Relaxed structures from a DFT study of TaI5 adsorbed on Al-terminated Al3Ta(110) precovered with 3.6 CH3CH(CH2)CH3 per nm²

They can include metastable forms and reference structures, such as a clean host or a free molecule. Learned potentials proposed many of the starting structures, and made any amorphous part.

A slab (Al66C20H45I5Ta19, net moment 0.4 μB), relaxed in rev-vdW-DF2 with the first 48 atoms held:
155
Lattice="10.8783 0 0 -2.7196 12.8247 0 0 0 30" pbc="T T F"
Al 1.36 2.138 6
Al 4.079 2.138 6
Al 6.799 2.138 6
Al 9.518 2.138 6
Al -1.36 6.412 6
Al 1.36 6.412 6
Al 4.079 6.412 6
Al 6.799 6.412 6
Al -1.36 10.687 6
Al 1.36 10.687 6
Al 4.079 10.687 6
Al 6.799 10.687 6
Al 0 0 7.36
Ta 2.72 0 7.36
Al 5.439 0 7.36
Ta 8.159 0 7.36
Ta 0 4.275 7.36
Al 2.72 4.275 7.36
Ta 5.439 4.275 7.36
Al 8.159 4.275 7.36
Al 0 8.55 7.36
Ta 2.72 8.55 7.36
Al 5.439 8.55 7.36
Ta 8.159 8.55 7.36
Al 1.36 2.138 8.72
Al 4.079 2.138 8.72
Al 6.799 2.138 8.72
Al 9.518 2.138 8.72
Al -1.36 6.412 8.72
Al 1.36 6.412 8.72
Al 4.079 6.412 8.72
Al 6.799 6.412 8.72
Al -1.36 10.687 8.72
Al 1.36 10.687 8.72
Al 4.079 10.687 8.72
Al 6.799 10.687 8.72
Ta 0 0 10.079
Al 2.72 0 10.079
Ta 5.439 0 10.079
Al 8.159 0 10.079
Al 0 4.275 10.079
Ta 2.72 4.275 10.079
Al 5.439 4.275 10.079
Ta 8.159 4.275 10.079
Ta 0 8.55 10.079
Al 2.72 8.55 10.079
Ta 5.439 8.55 10.079
Al 8.159 8.55 10.079
Al 4.08 2.136 11.391
Al 6.801 2.138 11.419
Al 9.52 2.139 11.381
Al 4.065 6.412 11.367
Al 9.504 6.418 11.369
Al 1.372 10.685 11.365
Al 6.812 10.689 11.366
Al 1.362 2.136 11.485
Al 1.343 6.406 11.501
Al 6.783 6.421 11.502
Al -1.345 10.693 11.497
Al 4.093 10.68 11.492
Ta 2.778 0.003 12.735
Ta -0.056 4.266 12.736
Ta 8.194 0.002 12.753
Ta 5.403 4.261 12.752
Ta 2.717 8.536 12.753
Ta 8.157 8.564 12.754
Al 0.055 0.021 12.98
Al 2.661 4.242 13.013
Al 8.107 4.306 13.001
Al -0.002 8.542 13.041
Al 5.435 8.537 13.049
Al 2.766 12.807 12.97
Al 4.105 2.109 14.023
Al 9.506 2.167 13.981
Al 4.054 6.399 13.964
Al 9.496 6.413 13.96
Al 1.363 10.682 13.96
Al 6.801 10.684 13.964
Al 6.814 2.131 14.104
Al 4.075 10.748 14.33
Al -1.344 10.75 14.336
Al 1.366 2.107 14.367
Al 1.338 6.365 14.365
Al 6.791 6.367 14.372
H 9.933 1.007 16.029
H 8.81 4.541 16.166
H -0.131 8.747 16.23
H 3.915 6.6 16.275
C 3.596 10.939 16.298
C -1.644 11.089 16.31
C 1.522 2.09 16.38
C 1.153 6.071 16.362
C 6.729 6.407 16.392
H 6.225 9.912 16.373
H 2.491 10.93 16.405
H 8.301 11.676 16.392
H 1.25 4.972 16.459
H 2.33 2.808 16.625
H 0.094 6.287 16.59
H 6.22 7.361 16.627
H -0.833 11.777 16.618
H 3.915 11.949 16.623
H 1.912 1.099 16.673
H 6.043 5.6 16.707
H -0.139 3.384 16.767
H 8.777 6.994 16.777
H 4.021 8.873 16.763
H 8.404 9.191 16.894
C 10.056 1.38 17.067
I 5.632 2.232 17.053
C 0.265 2.445 17.184
C 8.593 4.89 17.192
C 8.022 6.304 17.211
H 2.026 7.849 17.212
C -0.361 9.146 17.234
C 4.202 9.867 17.214
H 3.568 5.192 17.311
C 3.492 6.292 17.253
C -1.692 9.887 17.253
C 5.707 10.067 17.338
H 9.076 1.752 17.4
C 2.052 6.76 17.392
H 0.46 9.827 17.518
H 7.87 4.184 17.633
H 10.311 0.491 17.669
H 5.929 11.094 17.677
H 9.525 4.833 17.773
H -0.357 8.305 17.94
H 4.155 6.725 18.018
H 6.151 9.364 18.057
H 2.487 9.721 18.572
C 3.576 9.868 18.614
C 0.58 2.686 18.666
C 7.79 6.721 18.669
H 7.367 7.732 18.741
C -2.04 10.296 18.692
H 7.914 10.889 18.738
H 1.393 3.416 18.785
C 1.576 6.505 18.831
H 0.513 6.757 18.961
H 0.904 1.748 19.147
H 1.696 5.444 19.094
H 7.083 6.025 19.149
H 3.767 10.828 19.12
H -1.235 10.907 19.125
H -0.302 3.06 19.213
H 4.005 9.068 19.239
I 0.874 12.696 19.154
H 8.728 6.698 19.25
H 8.715 9.417 19.343
H 2.158 7.1 19.555
Ta 5.365 1.671 19.915
I 7.893 0.938 20.035
I 4.735 4.225 20.211
I 4.921 1.154 22.511

A slab (Al66C20H45I5Ta19, net moment 0.5 μB), relaxed in rev-vdW-DF2 with the first 48 atoms held:
155
Lattice="10.8783 0 0 -2.7196 12.8247 0 0 0 30" pbc="T T F"
Al 1.36 2.138 6
Al 4.079 2.138 6
Al 6.799 2.138 6
Al 9.518 2.138 6
Al -1.36 6.412 6
Al 1.36 6.412 6
Al 4.079 6.412 6
Al 6.799 6.412 6
Al -1.36 10.687 6
Al 1.36 10.687 6
Al 4.079 10.687 6
Al 6.799 10.687 6
Al 0 0 7.36
Ta 2.72 0 7.36
Al 5.439 0 7.36
Ta 8.159 0 7.36
Ta 0 4.275 7.36
Al 2.72 4.275 7.36
Ta 5.439 4.275 7.36
Al 8.159 4.275 7.36
Al 0 8.55 7.36
Ta 2.72 8.55 7.36
Al 5.439 8.55 7.36
Ta 8.159 8.55 7.36
Al 1.36 2.138 8.72
Al 4.079 2.138 8.72
Al 6.799 2.138 8.72
Al 9.518 2.138 8.72
Al -1.36 6.412 8.72
Al 1.36 6.412 8.72
Al 4.079 6.412 8.72
Al 6.799 6.412 8.72
Al -1.36 10.687 8.72
Al 1.36 10.687 8.72
Al 4.079 10.687 8.72
Al 6.799 10.687 8.72
Ta 0 0 10.079
Al 2.72 0 10.079
Ta 5.439 0 10.079
Al 8.159 0 10.079
Al 0 4.275 10.079
Ta 2.72 4.275 10.079
Al 5.439 4.275 10.079
Ta 8.159 4.275 10.079
Ta 0 8.55 10.079
Al 2.72 8.55 10.079
Ta 5.439 8.55 10.079
Al 8.159 8.55 10.079
Al 4.077 2.131 11.398
Al 6.799 2.135 11.421
Al 9.518 2.137 11.375
Al 4.066 6.411 11.368
Al 9.506 6.418 11.368
Al 1.373 10.685 11.367
Al 6.814 10.688 11.359
Al 1.36 2.135 11.494
Al 1.348 6.41 11.503
Al 6.785 6.419 11.502
Al -1.343 10.69 11.493
Al 4.096 10.683 11.493
Ta -0.054 4.274 12.74
Ta 5.399 4.257 12.745
Ta 2.725 8.547 12.746
Ta 0.054 12.82 12.738
Ta 8.2 0.005 12.754
Ta 8.162 8.562 12.752
Al 0.056 0.016 12.956
Al 8.107 4.308 12.991
Al 5.444 8.536 13.049
Al 0.003 8.56 13.026
Al 2.768 12.814 12.982
Al 2.653 4.255 13.058
Al 4.064 2.113 14.03
Al 9.492 2.158 13.972
Al 4.071 6.4 13.961
Al 9.511 6.424 13.962
Al 1.377 10.684 13.96
Al 6.812 10.684 13.952
Al 6.806 2.13 14.127
Al 4.091 10.73 14.336
Al -1.342 10.768 14.341
Al 1.343 2.09 14.379
Al 6.795 6.342 14.373
Al 1.37 6.427 14.367
H 8.852 4.295 16.045
H 6.453 9.601 16.139
H 4.043 6.599 16.246
H 0.299 9.052 16.232
H 0.122 0.889 16.293
C 0.711 1.825 16.297
C 3.858 10.849 16.344
C -1.608 11.116 16.321
C 1.197 6.273 16.379
C 6.906 6.268 16.394
H -0.003 2.637 16.54
H 1.087 5.185 16.525
H 9.007 6.783 16.524
H 8.261 11.547 16.456
H 2.827 3.505 16.58
H 0.198 6.689 16.603
H 2.772 10.876 16.554
H -0.898 11.931 16.557
H 6.255 5.436 16.723
H 6.41 7.197 16.724
H 4.232 8.757 16.695
H 4.254 11.832 16.659
I 5.699 2.09 16.788
H 8.831 9.116 17
H 2.555 1.038 17.126
C 8.788 4.705 17.068
C 8.276 6.145 17.078
C 6.029 9.835 17.135
C 3.616 6.332 17.235
H 2.239 7.953 17.211
C 0.054 9.477 17.221
C 4.51 9.721 17.156
H 3.675 5.241 17.329
C -1.39 9.957 17.294
C 1.778 1.779 17.403
C 2.197 6.864 17.385
H 0.744 10.32 17.406
H 6.344 10.853 17.411
C 2.422 3.144 17.54
H 9.789 4.631 17.523
H 8.103 4.06 17.641
H 6.497 9.133 17.842
H 1.663 3.865 17.878
H 4.297 6.771 17.981
H 0.259 8.708 17.977
H 3.236 3.148 18.279
C 8.248 6.659 18.523
H 7.917 7.705 18.578
C 4.037 9.696 18.616
H 0.751 0.384 18.748
I 8.623 0.787 18.695
H 2.942 9.624 18.686
C -1.72 10.345 18.742
C 1.191 1.39 18.761
C 1.735 6.642 18.837
H 8.127 10.711 18.849
H 0.407 2.109 19.048
H 9.244 6.59 18.992
H 0.698 6.978 18.99
H 1.775 5.574 19.105
H 7.553 6.053 19.125
H 4.349 10.614 19.139
H -1.047 11.147 19.083
H 4.473 8.84 19.157
H -1.59 9.489 19.425
H 1.96 1.414 19.549
H 2.377 7.187 19.547
I 1.667 12.494 19.565
Ta 6.27 1.493 19.654
I 5.51 3.994 20.116
I 6.967 1.034 22.189

A slab (Al66C20H45I5Ta19, net moment 0.8 μB), relaxed in rev-vdW-DF2 with the first 48 atoms held:
155
Lattice="10.8783 0 0 -2.7196 12.8247 0 0 0 30" pbc="T T F"
Al 1.36 2.138 6
Al 4.079 2.138 6
Al 6.799 2.138 6
Al 9.518 2.138 6
Al -1.36 6.412 6
Al 1.36 6.412 6
Al 4.079 6.412 6
Al 6.799 6.412 6
Al -1.36 10.687 6
Al 1.36 10.687 6
Al 4.079 10.687 6
Al 6.799 10.687 6
Al 0 0 7.36
Ta 2.72 0 7.36
Al 5.439 0 7.36
Ta 8.159 0 7.36
Ta 0 4.275 7.36
Al 2.72 4.275 7.36
Ta 5.439 4.275 7.36
Al 8.159 4.275 7.36
Al 0 8.55 7.36
Ta 2.72 8.55 7.36
Al 5.439 8.55 7.36
Ta 8.159 8.55 7.36
Al 1.36 2.138 8.72
Al 4.079 2.138 8.72
Al 6.799 2.138 8.72
Al 9.518 2.138 8.72
Al -1.36 6.412 8.72
Al 1.36 6.412 8.72
Al 4.079 6.412 8.72
Al 6.799 6.412 8.72
Al -1.36 10.687 8.72
Al 1.36 10.687 8.72
Al 4.079 10.687 8.72
Al 6.799 10.687 8.72
Ta 0 0 10.079
Al 2.72 0 10.079
Ta 5.439 0 10.079
Al 8.159 0 10.079
Al 0 4.275 10.079
Ta 2.72 4.275 10.079
Al 5.439 4.275 10.079
Ta 8.159 4.275 10.079
Ta 0 8.55 10.079
Al 2.72 8.55 10.079
Ta 5.439 8.55 10.079
Al 8.159 8.55 10.079
Al 4.07 2.132 11.357
Al 6.79 2.121 11.37
Al 9.523 2.143 11.413
Al -1.356 6.42 11.351
Al 1.368 10.696 11.397
Al 4.09 10.68 11.389
Al 6.793 10.675 11.383
Al 1.369 2.163 11.538
Al 1.336 6.432 11.489
Al 4.057 6.385 11.477
Al 6.813 6.398 11.459
Al -1.36 10.707 11.5
Ta 2.739 0.013 12.71
Ta -0.032 4.316 12.742
Ta 5.439 4.25 12.714
Ta 2.728 8.553 12.703
Ta 8.172 8.557 12.706
Ta 5.391 12.803 12.878
Al 0.021 0.01 13.001
Al 8.149 4.33 12.991
Al 5.464 8.403 12.993
Al 0 8.6 12.986
Al 2.677 12.79 12.961
Al 2.688 4.335 13.066
Al -1.357 6.446 13.932
Al 4.04 2.133 13.955
Al 6.836 2.206 13.986
Al 4.032 10.477 14.027
Al 6.834 10.623 14.023
Al 9.634 2.224 14.066
Al 1.318 10.669 14.07
Al 4.072 6.415 14.321
Al 6.852 6.416 14.325
Al 1.297 6.527 14.372
Al -1.357 10.704 14.398
Al 1.461 1.905 14.557
Ta 4.39 12.63 15.706
H 0.495 8.356 15.847
H 3.558 4.639 15.961
H 8.782 6.536 16.103
H -2.507 12.068 16.147
H 5.183 5.186 16.234
C 4.143 5.551 16.19
C 7.683 6.712 16.197
C 1.001 7.433 16.195
H 7.616 7.819 16.24
C -1.667 11.366 16.32
I 5.443 2.024 16.375
H 2.017 7.776 16.442
C 1.588 2.471 16.53
H 0.755 3.189 16.514
I 5.752 10.237 16.468
H -0.787 12.015 16.475
I 9.219 1.469 16.581
H 2.491 3.107 16.584
H 7.416 4.104 16.638
H -0.404 4.995 16.556
I 2.109 11.11 16.59
H 3.76 8.215 17.148
H 8.318 9.659 17.299
H 1.134 4.913 17.434
C 0.138 5.373 17.44
C 0.26 6.887 17.436
H -0.758 7.305 17.385
H 3.311 0.459 17.545
H 2.583 6.102 17.485
H 6.143 6.114 17.527
C 7.232 6.076 17.517
H -0.083 9.425 17.504
H 0.82 0.774 17.631
C 7.63 4.607 17.592
C 3.672 6.078 17.553
C -1.949 10.535 17.585
C 1.482 1.629 17.826
H 8.701 4.492 17.787
C 4.101 7.5 17.911
H 5.188 7.613 18
C -0.686 9.988 18.224
C 2.808 1.059 18.314
H -0.37 5.019 18.348
H 7.287 11.848 18.301
H 7.09 4.071 18.389
H 3.627 4.085 18.454
H 3.495 1.859 18.633
H -0.067 10.803 18.631
H -0.144 2.805 18.743
C 4 5.094 18.688
H 7.41 7.904 18.719
C 8.166 11.307 18.674
C 7.701 6.842 18.762
C 0.846 7.313 18.801
H 1.279 8.321 18.789
I 4.327 12.707 18.791
H 5.081 5.014 18.874
H 8.792 6.797 18.881
H 3.665 7.811 18.873
C 0.857 2.42 18.986
H 1.626 6.616 19.136
H -0.938 9.319 19.059
H 2.654 0.408 19.19
H -2.051 12.041 19.16
H 1.488 3.278 19.267
H 7.816 10.616 19.459
H 3.528 5.414 19.631
H 0.06 7.293 19.573
H 7.25 6.408 19.67
H 0.756 1.774 19.873

A slab (Al66C20H45I5Ta19), relaxed in rev-vdW-DF2 with the first 48 atoms held:
155
Lattice="10.8783 0 0 -2.7196 12.8247 0 0 0 30" pbc="T T F"
Al 1.36 2.138 6
Al 4.079 2.138 6
Al 6.799 2.138 6
Al 9.518 2.138 6
Al -1.36 6.412 6
Al 1.36 6.412 6
Al 4.079 6.412 6
Al 6.799 6.412 6
Al -1.36 10.687 6
Al 1.36 10.687 6
Al 4.079 10.687 6
Al 6.799 10.687 6
Al 0 0 7.36
Ta 2.72 0 7.36
Al 5.439 0 7.36
Ta 8.159 0 7.36
Ta 0 4.275 7.36
Al 2.72 4.275 7.36
Ta 5.439 4.275 7.36
Al 8.159 4.275 7.36
Al 0 8.55 7.36
Ta 2.72 8.55 7.36
Al 5.439 8.55 7.36
Ta 8.159 8.55 7.36
Al 1.36 2.138 8.72
Al 4.079 2.138 8.72
Al 6.799 2.138 8.72
Al 9.518 2.138 8.72
Al -1.36 6.412 8.72
Al 1.36 6.412 8.72
Al 4.079 6.412 8.72
Al 6.799 6.412 8.72
Al -1.36 10.687 8.72
Al 1.36 10.687 8.72
Al 4.079 10.687 8.72
Al 6.799 10.687 8.72
Ta 0 0 10.079
Al 2.72 0 10.079
Ta 5.439 0 10.079
Al 8.159 0 10.079
Al 0 4.275 10.079
Ta 2.72 4.275 10.079
Al 5.439 4.275 10.079
Ta 8.159 4.275 10.079
Ta 0 8.55 10.079
Al 2.72 8.55 10.079
Ta 5.439 8.55 10.079
Al 8.159 8.55 10.079
Al 1.356 2.131 11.395
Al 6.803 2.143 11.388
Al 9.52 2.137 11.419
Al 4.078 6.412 11.37
Al 9.514 6.411 11.359
Al 1.366 10.689 11.362
Al 6.803 10.686 11.359
Al 4.079 2.142 11.486
Al 1.355 6.408 11.5
Al 6.792 6.415 11.494
Al -1.349 10.681 11.489
Al 4.083 10.691 11.499
Ta 5.438 4.278 12.741
Ta 8.158 8.544 12.728
Ta 8.183 0.007 12.758
Ta -0.025 4.265 12.765
Ta 2.722 8.55 12.755
Ta 0.011 12.821 12.76
Al 5.452 0.022 12.991
Al 2.709 4.259 12.987
Al 8.14 4.311 12.987
Al 5.442 8.534 13.045
Al 0.001 8.55 13.014
Al -2.697 12.78 12.995
Al 1.339 2.104 14.029
Al 6.824 2.165 14.015
Al 4.08 6.405 13.97
Al 9.506 6.441 13.955
Al 1.356 10.686 13.959
Al 6.795 10.667 13.955
Al 9.519 2.122 14.069
Al 4.082 2.139 14.296
Al 6.785 6.366 14.346
Al -1.361 10.692 14.31
Al 4.078 10.722 14.335
Al 1.344 6.374 14.361
H -0.523 4.428 16.105
H 0.934 9.54 16.167
C 4.129 2.551 16.266
H 4.089 3.657 16.27
C 7.265 6.415 16.319
C -1.721 10.55 16.298
C 3.739 11.123 16.297
H 8.334 6.12 16.38
C 1.616 6.209 16.363
H -1.268 8.443 16.423
H 5.893 9.308 16.407
H 8.06 10.497 16.423
H 2.689 11.456 16.394
H 0.566 12.756 16.411
H 2.326 5.366 16.483
H 4.527 5.903 16.454
H 4.353 12.017 16.528
H 7.26 7.489 16.589
H 2.06 2.076 16.662
H 5.13 2.292 16.662
H 2.174 7.117 16.66
H -1.412 11.495 16.773
H 3.497 9.093 17.009
C -1.081 9.36 17.02
H 6.527 4.532 17.074
C -0.17 4.59 17.137
H -0.355 6.726 17.097
C 3.048 1.958 17.169
C 0.426 9.557 17.151
H 0.586 3.814 17.346
C 0.432 5.981 17.318
C 4.029 10.015 17.318
C 3.283 0.467 17.377
I 10.038 0.84 17.364
C 6.487 5.601 17.364
C 5.022 6.017 17.436
C 5.526 9.717 17.366
H 0.637 10.527 17.625
H 6.088 10.641 17.581
H 4.919 7.071 17.734
H 9.859 4.418 17.816
H 0.895 8.773 17.758
H 4.263 0.301 17.858
H 2.509 0.022 18.02
H 4.459 5.402 18.155
H 5.774 8.989 18.153
H 2.809 3.771 18.36
H 8.095 9.018 18.35
C -1.693 9.145 18.409
C 2.955 2.691 18.511
H 8.18 5.423 18.744
C 3.546 10.403 18.721
H 2.471 10.628 18.738
C 7.126 5.74 18.753
C 0.858 6.179 18.78
H 1.345 7.153 18.94
H -1.271 8.254 18.901
I 6.92 1.862 19.101
H 2.12 2.311 19.12
H 3.882 2.555 19.09
H 1.574 5.398 19.084
H 7.096 6.79 19.087
H -1.493 10.017 19.053
H 4.077 11.303 19.068
H 3.74 9.596 19.448
H 6.595 5.129 19.501
H -0.01 6.119 19.457
Ta 9.361 1.071 19.99
I -1.906 12.657 20.611
I 10.021 3.38 21.032
I 5.412 12.313 21.759

A slab (Al66C20H45I5Ta19, net moment 0.3 μB), relaxed in rev-vdW-DF2 with the first 48 atoms held:
155
Lattice="10.8783 0 0 -2.7196 12.8247 0 0 0 30" pbc="T T F"
Al 1.36 2.138 6
Al 4.079 2.138 6
Al 6.799 2.138 6
Al 9.518 2.138 6
Al -1.36 6.412 6
Al 1.36 6.412 6
Al 4.079 6.412 6
Al 6.799 6.412 6
Al -1.36 10.687 6
Al 1.36 10.687 6
Al 4.079 10.687 6
Al 6.799 10.687 6
Al 0 0 7.36
Ta 2.72 0 7.36
Al 5.439 0 7.36
Ta 8.159 0 7.36
Ta 0 4.275 7.36
Al 2.72 4.275 7.36
Ta 5.439 4.275 7.36
Al 8.159 4.275 7.36
Al 0 8.55 7.36
Ta 2.72 8.55 7.36
Al 5.439 8.55 7.36
Ta 8.159 8.55 7.36
Al 1.36 2.138 8.72
Al 4.079 2.138 8.72
Al 6.799 2.138 8.72
Al 9.518 2.138 8.72
Al -1.36 6.412 8.72
Al 1.36 6.412 8.72
Al 4.079 6.412 8.72
Al 6.799 6.412 8.72
Al -1.36 10.687 8.72
Al 1.36 10.687 8.72
Al 4.079 10.687 8.72
Al 6.799 10.687 8.72
Ta 0 0 10.079
Al 2.72 0 10.079
Ta 5.439 0 10.079
Al 8.159 0 10.079
Al 0 4.275 10.079
Ta 2.72 4.275 10.079
Al 5.439 4.275 10.079
Ta 8.159 4.275 10.079
Ta 0 8.55 10.079
Al 2.72 8.55 10.079
Ta 5.439 8.55 10.079
Al 8.159 8.55 10.079
Al 1.347 2.115 11.394
Al 9.529 2.129 11.384
Al 1.372 6.386 11.393
Al 4.087 6.412 11.409
Al 6.789 6.424 11.403
Al -1.352 10.671 11.372
Al 1.359 10.686 11.404
Al 4.075 10.712 11.393
Al 4.081 2.144 11.493
Al 6.818 2.164 11.512
Al 9.505 6.399 11.504
Al 6.799 10.688 11.49
Ta 8.169 0.02 12.687
Ta 0.015 4.283 12.718
Ta 8.17 8.565 12.743
Ta -0.01 12.791 12.743
Ta 5.444 4.319 12.766
Al -0.014 8.5 12.936
Ta 2.752 8.565 12.876
Al 8.133 12.69 12.903
Al 2.721 4.2 13.004
Al 5.501 8.65 12.981
Al 5.454 0.165 13.054
Al 8.185 4.317 13.061
Al 1.269 2.06 14.039
Al 9.526 2.081 14.003
Al 1.3 6.394 14.044
Al 6.803 6.488 14.047
Al -1.325 10.633 13.997
Al 4.201 10.844 14.039
Al 4.121 6.359 14.069
Al 1.368 10.726 14.067
Al 3.96 2.054 14.425
Al 6.812 2.264 14.438
Al 9.487 6.475 14.449
Al 6.89 10.619 14.549
H 10.076 0.72 15.68
C -0.091 1.559 15.684
Ta 3.079 8.684 15.702
H 0.843 1.014 15.936
H 0.358 4.312 15.899
H 8.191 11.857 16.232
H 9.193 4.804 16.271
C 3.781 2.372 16.427
H 3.444 3.423 16.43
C 9.013 5.885 16.374
I 0.452 9.454 16.415
C 7.05 2.019 16.471
H 5.97 4.611 16.458
I 2.592 6.028 16.477
H 7.914 5.974 16.464
I 5.702 7.94 16.492
C 7.246 11.332 16.464
H 7.96 1.397 16.571
H 9.441 2.945 16.58
I 3.686 11.29 16.598
H 6.485 12.129 16.553
H 6.238 1.3 16.678
H 4.825 2.447 16.733
H 1.565 3.318 16.723
C -0.438 2.536 16.803
C 0.538 3.688 16.789
H 0.978 12.441 16.876
H 2.014 1.378 17.218
H 8.902 8.399 17.15
C 3.049 1.582 17.526
H 8.092 3.555 17.53
C 6.118 4.275 17.498
H -0.166 6.57 17.546
C 7.097 3.094 17.585
H 0.465 4.318 17.682
C -1.254 6.425 17.683
H 7.587 9.588 17.701
C 3.687 0.228 17.79
C 7.458 10.663 17.848
H -1.285 11.175 17.828
H 5.13 4.042 17.916
C 8.997 7.763 18.039
H 4.724 0.346 18.137
H 9.663 0.984 18.126
H 6.507 5.125 18.077
C 10.352 1.838 18.163
H 7.983 7.602 18.441
H 0.456 1.462 18.475
C -2.142 11.188 18.516
H 5.414 10.241 18.569
H 0.425 12.494 18.568
H 2.528 3.368 18.72
C 2.988 2.376 18.843
H 9.787 4.495 18.767
H -1.301 8.302 18.803
C 6.303 10.824 18.84
H 9.999 2.527 18.943
C 9.419 5.516 18.906
I 2.854 8.554 18.886
H 6.003 11.88 18.946
H -2.277 12.223 18.859
C 6.991 2.436 18.97
H 7.728 1.632 19.101
H 5.994 1.992 19.112
H 3.998 2.531 19.248
H 8.35 5.451 19.16
H -1.877 10.58 19.396
H 2.412 1.828 19.606
H 7.143 3.174 19.774
H -0.938 5.944 19.779
H 6.619 10.47 19.835

A slab (Al66C20H45I5Ta19), relaxed in rev-vdW-DF2 with the first 48 atoms held:
155
Lattice="10.8783 0 0 -2.7196 12.8247 0 0 0 30" pbc="T T F"
Al 1.36 2.138 6
Al 4.079 2.138 6
Al 6.799 2.138 6
Al 9.518 2.138 6
Al -1.36 6.412 6
Al 1.36 6.412 6
Al 4.079 6.412 6
Al 6.799 6.412 6
Al -1.36 10.687 6
Al 1.36 10.687 6
Al 4.079 10.687 6
Al 6.799 10.687 6
Al 0 0 7.36
Ta 2.72 0 7.36
Al 5.439 0 7.36
Ta 8.159 0 7.36
Ta 0 4.275 7.36
Al 2.72 4.275 7.36
Ta 5.439 4.275 7.36
Al 8.159 4.275 7.36
Al 0 8.55 7.36
Ta 2.72 8.55 7.36
Al 5.439 8.55 7.36
Ta 8.159 8.55 7.36
Al 1.36 2.138 8.72
Al 4.079 2.138 8.72
Al 6.799 2.138 8.72
Al 9.518 2.138 8.72
Al -1.36 6.412 8.72
Al 1.36 6.412 8.72
Al 4.079 6.412 8.72
Al 6.799 6.412 8.72
Al -1.36 10.687 8.72
Al 1.36 10.687 8.72
Al 4.079 10.687 8.72
Al 6.799 10.687 8.72
Ta 0 0 10.079
Al 2.72 0 10.079
Ta 5.439 0 10.079
Al 8.159 0 10.079
Al 0 4.275 10.079
Ta 2.72 4.275 10.079
Al 5.439 4.275 10.079
Ta 8.159 4.275 10.079
Ta 0 8.55 10.079
Al 2.72 8.55 10.079
Ta 5.439 8.55 10.079
Al 8.159 8.55 10.079
Al 1.355 2.133 11.382
Al 6.802 2.146 11.383
Al 9.518 2.135 11.419
Al 4.079 6.41 11.36
Al 9.512 6.412 11.371
Al 1.363 10.688 11.358
Al 6.803 10.683 11.369
Al 4.078 2.146 11.483
Al 1.353 6.405 11.487
Al 6.791 6.418 11.504
Al -1.352 10.683 11.503
Al 4.085 10.685 11.494
Ta 5.429 4.284 12.736
Ta 2.718 8.54 12.738
Ta 2.728 0.01 12.751
Ta 8.179 0.001 12.765
Ta -0.025 4.263 12.766
Ta 8.161 8.552 12.757
Al 5.447 0.029 13.025
Al 2.708 4.259 12.954
Al 8.134 4.32 12.989
Al 5.439 8.548 13.031
Al 0.003 8.558 13.039
Al -2.697 12.771 12.994
Al 1.363 10.691 13.943
Al 1.322 2.109 14.006
Al 6.801 2.174 14.008
Al -1.358 6.432 13.976
Al 4.092 6.405 13.959
Al 6.812 10.665 13.976
Al 9.496 2.132 14.052
Al 4.062 2.157 14.298
Al 1.353 6.379 14.311
Al 4.092 10.734 14.328
Al 6.796 6.375 14.369
Al -1.341 10.704 14.366
H 6.402 1.389 16.194
H 3.912 3.732 16.244
H 3 5.896 16.234
C 1.933 6.206 16.25
C 3.76 2.637 16.255
C 7.171 6.099 16.343
H 0.806 9.239 16.321
C 3.684 10.509 16.296
H 7.807 5.19 16.354
H 3.725 9.409 16.432
H 2.613 10.752 16.417
C -1.452 10.894 16.38
H 6.321 11.612 16.371
H 2.7 2.472 16.529
H -0.806 5.849 16.515
H 4.917 7.647 16.584
H 8.402 11.245 16.587
H 1.706 12.775 16.616
H 6.413 3.126 16.688
H 1.124 4.256 16.698
H 7.819 6.924 16.698
H 1.95 7.23 16.668
H -0.792 11.738 16.654
H -1.594 8.771 16.817
H 5.306 5.172 16.922
C 6.134 2.106 17.002
H 6.247 9.977 17.102
C 1.182 5.25 17.188
C 5.971 11.036 17.247
C 4.646 1.989 17.325
C 6.017 5.915 17.338
C 0.383 9.462 17.317
C -1.126 9.675 17.259
C 4.467 11.202 17.417
H 4.25 12.284 17.378
C 4.253 0.53 17.541
C -0.244 5.719 17.458
C 5.271 7.229 17.543
H 0.872 10.373 17.698
H 3.186 0.444 17.794
I 10.08 1.746 17.786
H 6.77 1.831 17.858
H -0.255 6.687 17.983
H 5.946 7.973 17.998
H 0.664 8.635 17.986
H -0.804 4.995 18.07
H 6.526 11.414 18.119
H 4.398 7.112 18.203
H 4.478 2.53 18.281
H 2.965 4.702 18.334
H 4.834 0.067 18.354
C 1.946 5.081 18.508
H 7.068 4.435 18.571
C 6.523 5.384 18.685
C -1.667 9.834 18.686
H 8.116 9.928 18.698
C 4.023 10.683 18.793
H 4.259 9.611 18.896
H 2.937 10.797 18.934
H 2.026 6.05 19.029
H 7.215 6.112 19.144
H 1.435 4.377 19.182
H -1.246 10.738 19.158
H -1.395 8.967 19.312
H 5.692 5.216 19.391
H 4.53 11.224 19.607
I 1.94 1.396 20.488
Ta 10.104 1.56 20.453
I 7.388 1.657 20.623
I 7.289 11.963 21.575
I -0.643 3.88 21.751
